Ca3ZnZr4As8O32 (I-42m, #121) by B3LYP → magnetic moment 0.00 μB per atom
HgMg3S4 (P-43m, #215) by HSE06 → magnetic moment 0.00 μB per atom
AlCd2CuS4 (I-4, #82) by HSE06 → magnetic moment 0.00 μB per atom
SnCd7Rb24I40 (I-4m2, #119) by HSEsol → magnetic moment 0.00 μB per atom
Al4C2SeS (P3m1, #156) by HSE06 → magnetic moment 0.00 μB per atom
Ag16Hg7Ge8NbO32 (P1, #1) by r2SCAN → magnetic moment 0.00 μB per atom
AlTi8C4 (P6_3/mmc, #194) by r2SCAN → magnetic moment 0.00 μB per atom
Ca2VO4 (Pbam) by r2SCAN+U (remark: the magnetic order is undecided) → magnetic moment 0.14 μB per atom
Hg2Ba3O (Cmcm, #63) by r2SCAN+rVV10 → magnetic moment 0.00 μB per atom
Ti2GeSi3 (C222_1, #20) by PBEsol → magnetic moment 0.00 μB per atom
Al2CuMn (I4/mmm, #139) by r2SCAN → magnetic moment 0.00 μB per atom
Ti3Sr2O8 (C2/m, #12) by r2SCAN → magnetic moment 0.00 μB per atom
Ir2SbO6 (C2/m, #12) by r2SCAN+rVV10 → magnetic moment 0.00 μB per atom
AlMgLiSe3 (Cm, #8) by r2SCAN → magnetic moment 0.00 μB per atom
SnPtSe (P2_13, #198) by r2SCAN+rVV10 → magnetic moment 0.00 μB per atom
chromic oxide (R-3c, #167) by r2SCAN+U → magnetic moment 0.00 μB per atom